Calculations on cubic TiFeRhGa (F4̄3m) with revTPSS yield a total magnetic moment per atom of 0.00 μB per atom. Calculations on monoclinic Cu₁₂Mo₃O₁₆(SO₄)₅ (Pm) with r²SCAN+U yield a shear modulus of 31 GPa and an E of 81 GPa. With r2SCAN, we obtain for orthorhombic Gd₂MgO₄ (Pbam) a volume of 12.8 Å³/atom. Calculations on a (001) slab of tetragonal arsenic(III) oxide (As₂O₃) (P4̄2₁c) with r²SCAN+rVV10 yield a surface energy γ of 0.08 J/m². Calculations on Pd7Ge (Fm-3m) with r2SCAN yield a theoretical density of 11.44 g/cm^3, a decomposition energy ΔEd (compound minus competing phases) of 48 meV/atom, a cohesive energy (E_coh) of 4.26 eV atom⁻¹ and a N(EF) of 1.21 per eV per atom. Calculations on CuSiO3 (Cmcm) with r²SCAN+U yield a theoretical density of 4.03 g/cm^3 and a decomposition energy ΔEd (compound minus competing phases) of 23 meV/atom. With r²SCAN+rVV10, we obtain for orthorhombic Bi₃GaSe₆ (Pnma) a computed Eg^dir of 1.47 eV. With r2SCAN, we obtain for rhombohedral Cr₂W₂O₉ (R3̄c) a theoretical density of 7.48 g/cm^3, a decomposition energy ΔEd (compound minus competing phases) of 36 meV/atom and a cohesive energy (E_coh) of 6.06 eV atom⁻¹.